Calculated properties

Formula  Symmetry  Theory  Remark  Energy of formation [eV/atom]  measured
monoclinic ZrTiSr2O6  #12  PBEsol  -  -3.3  -
orthorhombic Ag3Mg5  #65  rev-vdW-DF2  doubtful: it includes the strain energy of another functional's geometry  -0.2  -
cubic InNiRhHg  #216  rVV10  -  0.0  -
orthorhombic FeSbAs  #31  PET-OMat-S (machine-learned potential)  -  -0.1  -
rhombohedral Al2Ga2P3Sb  #160  optB88-vdW  doubtful: it includes the strain energy of another functional's geometry  -0.4  -
hexagonal CoMn5  #189  LDA  doubtful: it includes the strain energy of another functional's geometry  -0.1  -
monoclinic BiSb3S4Te2  #8  optPBE-vdW  -  -0.3  -
Ga4P3Sb  P3m1  HSE06  -  -0.4  -
monoclinic Ba4SbI2Cl3  #8  LDA  doubtful: it includes the strain energy of another functional's geometry  -2.1  -
cubic V3TiCN3  #221  SevenNet-l3i5 (machine-learned potential)  -  -1.0  -
monoclinic Ag2GeS3  #9  r2SCAN+SOC  -  -0.3  Ag2GeS3 (Cmc21): formation enthalpy = -198 kJ/mol (298 K, EMF)
tetragonal CaMg5N2Bi2  #139  PET-OMAD-S (machine-learned potential)  -  -0.7  -
monoclinic RuLa2KO6  #12  PBEsol  not the ground state  -2.3  -
hexagonal ZnLiP  #186  PET-OMAD-S (machine-learned potential)  -  -0.5  -
monoclinic Au4Rb3Cs3I2  #12  MACE-MPA-0 (machine-learned potential)  -  -0.8  -
tetragonal CoRu2Ta  #123  r2SCAN  -  -0.2  -